{"formula": "Nb4B3C2", "sg": "Cmcm, #63", "xc": "r²SCAN", "elastic shear modulus [GPa]": 209, "Young's modulus of elasticity [GPa]": 507}
{"formula": "I4/mmm Ba4As2O(001) on P63mc CdSe(11-20)", "xc": "r²SCAN+rVV10", "work of separation per unit area [J/m²]": 0.941, "shortest interatomic distance across the interface [Å]": 2.65, "interface dipole Δ [eV]": -2.51}
{"formula": "tetragonal InGaSb2(100) [zincblende (110)] on top of rhombohedral CaCN2(01-12)", "xc": "r²SCAN+rVV10", "work of separation per unit area [J/m²]": 0.371, "shortest interatomic distance across the interface [Å]": 2.34, "interface dipole Δ [eV]": 0.986}
{"formula": "a-HfO2 with a NbTi metal gate", "xc": "r²SCAN with HSE06 band edges", "remark": "a learned potential made the glass; doubtful", "p-type Schottky barrier height [eV]": 4.23}
{"formula": "R-3m Sb2Te2Se(0001) on P63/mmc MoTe2(0001)", "xc": "r²SCAN+rVV10 with HSE06 band edges", "VBM of Sb2Te2Se relative to MoTe2 [eV]": 0.496, "CBM of Sb2Te2Se relative to MoTe2 [eV]": -0.506}
{"formula": "monolayer WSi2N4 stacked on monolayer SiH", "xc": "r²SCAN+rVV10", "binding energy E_b [meV Å⁻²]": 11.2, "separation between the two sheets [Å]": 2.58, "interface dipole Δ [eV]": -0.0702}
{"formula": "Ta on AlGaSb2(001)", "xc": "r²SCAN with HSE06 band edges", "remark": "this method failed a lab check: a barrier's change between two contacts on one III–V crystal; this method failed a lab check: a barrier's change between two nitrides or other such compounds on Si or Ge", "n-type Schottky barrier height [eV]": 0.533, "p-type Schottky barrier height [eV]": 0.315}
{"formula": "Fm-3m MnO(100) on P42/mnm SnO2(100), fit 2", "xc": "r²SCAN+rVV10 with HSE06 band edges", "VBM of MnO relative to SnO2 [eV]": 1.46, "CBM of MnO relative to SnO2 [eV]": 1.62}
{"formula": "orthorhombic Si2N2O(110)/monoclinic TaON(100)", "xc": "r²SCAN+rVV10 with HSE06 band edges", "VBM of Si2N2O relative to TaON [eV]": -0.174, "CBM of Si2N2O relative to TaON [eV]": 3.40}
{"formula": "cubic HfPdSn(110) on top of monoclinic SrNb2O6(010), lattice match 2", "xc": "r²SCAN+rVV10", "work of separation per unit area [J/m²]": 1.64, "shortest interatomic distance across the interface [Å]": 1.97, "interface dipole Δ [eV]": 0.890}
{"formula": "La2Pd4Ge3As", "sg": "P4mm, #99", "xc": "r²SCAN", "magnetic moment [μB/atom]": 0.00}
{"formula": "a-ZrO2 with a NbPt metal gate", "xc": "r²SCAN", "remark": "a learned potential made the glass; this method failed a lab check: effective work function on HfO₂", "effective workfunction Φ_eff [eV]": 4.14}
{"formula": "Ti8ON3", "sg": "C2/m, #12", "xc": "r²SCAN", "formation energy [eV atom⁻¹]": -1.57}
{"formula": "a-ZrO2 with a Nb3Ni metal gate", "xc": "r²SCAN with HSE06 band edges", "remark": "a learned potential made the glass; doubtful", "p-type Schottky barrier height [eV]": 3.87}
{"formula": "hexagonal MnTe(11-20) on top of scheelite ZrGeO4(001)", "xc": "r²SCAN+rVV10", "work of separation per unit area [J/m²]": 0.673, "shortest interatomic distance across the interface [Å]": 2.21, "interface dipole Δ [eV]": 1.01}
{"formula": "face-centered cubic Rh(111) on top of trigonal Sc2C(0001)", "xc": "r²SCAN+rVV10", "work of separation per unit area [J/m²]": 4.68, "shortest interatomic distance across the interface [Å]": 2.46, "contact potential [eV]": 0.917}